DFT-PBEsol run on MoSiAs (No. 129) finished: lowest optical phonon at the zone centre (negative if imaginary) = 128.4 cm⁻¹
PET-OMAD-S (machine-learned potential) run on AlB2-type vanadium diboride (No. 191) finished: lowest optical phonon at the zone centre (negative if imaginary) = 460.6 cm⁻¹
DFT (LDA) run on MoNiAl2 (No. 225) finished: lowest optical phonon at the zone centre (negative if imaginary) = 185.5 cm⁻¹
DFT-PBEsol run on WCo2Al (No. 123) finished: lowest optical phonon at the zone centre (negative if imaginary) = 156.7 cm⁻¹, resistivity from phonons at 300 K (in the basal plane) = 11.13 μΩ cm, resistivity from phonons at 300 K (along c) = 7.083 μΩ cm, electrons' mean free path at 300 K = 16.23 nm